Simulation summary

| Crystal | Symmetry | Method | Result |
|---|---|---|---|
| pyrite-type SnN2 | - | r²SCAN | √⟨u²⟩ per Cartesian component for Sn at 298 K 0.050 Å; √⟨u²⟩ per Cartesian component for N at 298 K 0.058 Å |
| NiTeO4 | Imma, No. 74 | r²SCAN+U | √⟨u²⟩ per Cartesian component for Ni at 298 K 0.076 Å; √⟨u²⟩ per Cartesian component for Te at 298 K 0.066 Å; √⟨u²⟩ per Cartesian component for O at 298 K 0.081 Å |
| TaRuP | Pnma, No. 62 | r²SCAN | √⟨u²⟩ per Cartesian component for Ta at 298 K 0.060 Å; √⟨u²⟩ per Cartesian component for Ru at 298 K 0.056 Å; √⟨u²⟩ per Cartesian component for P at 298 K 0.059 Å |
| Ba2CaF6 | Immm, No. 71 | r²SCAN | √⟨u²⟩ per Cartesian component for Ba at 298 K 0.089 Å; √⟨u²⟩ per Cartesian component for Ca at 298 K 0.101 Å; √⟨u²⟩ per Cartesian component for F at 298 K 0.116 Å |
| rutile-type ferrous fluoride | - | r²SCAN+U | √⟨u²⟩ per Cartesian component for Fe at 298 K 0.084 Å; √⟨u²⟩ per Cartesian component for F at 298 K 0.111 Å |
| ordered Hg0.25Zn0.75S | P-43m, No. 215 | r²SCAN | √⟨u²⟩ per Cartesian component for Hg at 298 K 0.137 Å; √⟨u²⟩ per Cartesian component for Zn at 298 K 0.111 Å; √⟨u²⟩ per Cartesian component for S at 298 K 0.099 Å |
| CuSc5Te8 | F-43m, No. 216 | r²SCAN+rVV10 | √⟨u²⟩ per Cartesian component for Cu at 298 K 0.128 Å; √⟨u²⟩ per Cartesian component for Sc at 298 K 0.116 Å; √⟨u²⟩ per Cartesian component for Te at 298 K 0.113 Å |
| phosphorus heptabromide | Pnma, No. 62 | r²SCAN+rVV10 | √⟨u²⟩ per Cartesian component for P at 298 K 0.193 Å; √⟨u²⟩ per Cartesian component for Br at 298 K 0.220 Å |
| pyrochlore praseodymium zirconate | - | r²SCAN | √⟨u²⟩ per Cartesian component for Pr at 298 K 0.087 Å; √⟨u²⟩ per Cartesian component for Zr at 298 K 0.061 Å; √⟨u²⟩ per Cartesian component for O at 298 K 0.080 Å |
| CaLaAsTe | R3m, No. 160 | r²SCAN+rVV10 | √⟨u²⟩ per Cartesian component for Ca at 298 K 0.101 Å; √⟨u²⟩ per Cartesian component for La at 298 K 0.087 Å; √⟨u²⟩ per Cartesian component for As at 298 K 0.089 Å; √⟨u²⟩ per Cartesian component for Te at 298 K 0.094 Å |
| calcium scandate | Cmcm, No. 63 | r²SCAN | √⟨u²⟩ per Cartesian component for Ca at 298 K 0.078 Å; √⟨u²⟩ per Cartesian component for Sc at 298 K 0.063 Å; √⟨u²⟩ per Cartesian component for O at 298 K 0.072 Å |
| NiInF6 | P-1, No. 2 | r²SCAN+U | √⟨u²⟩ per Cartesian component for Ni at 298 K 0.080 Å; √⟨u²⟩ per Cartesian component for In at 298 K 0.087 Å; √⟨u²⟩ per Cartesian component for F at 298 K 0.114 Å |
| Hf2Se3S | Pmn21 | r²SCAN+rVV10 | √⟨u²⟩ per Cartesian component for Hf at 298 K 0.094 Å; √⟨u²⟩ per Cartesian component for Se at 298 K 0.089 Å; √⟨u²⟩ per Cartesian component for S at 298 K 0.089 Å |
| AgCd2AlS4 | I-42m, No. 121 | r²SCAN | √⟨u²⟩ per Cartesian component for Ag at 298 K 0.170 Å; √⟨u²⟩ per Cartesian component for Cd at 298 K 0.130 Å; √⟨u²⟩ per Cartesian component for Al at 298 K 0.102 Å; √⟨u²⟩ per Cartesian component for S at 298 K 0.114 Å |
| Sn5O6 | P21/c, No. 14 | r²SCAN+rVV10 | √⟨u²⟩ per Cartesian component for Sn at 298 K 0.095 Å; √⟨u²⟩ per Cartesian component for O at 298 K 0.107 Å |
| scandium sesquisulfide | C2/m, No. 12 | r²SCAN | √⟨u²⟩ per Cartesian component for Sc at 298 K 0.086 Å; √⟨u²⟩ per Cartesian component for S at 298 K 0.084 Å |